formula	space group	system	method	remark	result
Ti$_{0.938}$Ir$_{0.062}$O$_2$	#61	random mixed crystal	DFT-r2SCAN	-	mean atomic volume 11 Å^3/atom
monoclinic HfO2	P21/c	In on Hf's site next to Sn on Hf's site	DFT-HSE06	the host may rearrange around In_Hf–Sn_Hf(+1); shallow levels aren't counted	highest stable charge state 1 e
monoclinic bismuth indium chromium sulfide BiIn$_2$CrS$_6$	#11	-	r²SCAN+rVV10	-	exfoliation energy without layer relaxation 89.3 meV Å⁻²; repeat distance per layer in the bulk 9.87 angstrom; shortest distance between atoms in adjacent layers 3.11 angstrom
BaNi9P5	P63/mmc	(10-10) surface, ending in 2 P over 2 Ni	DFT-r2SCAN	-	work function Φ 3.7 eV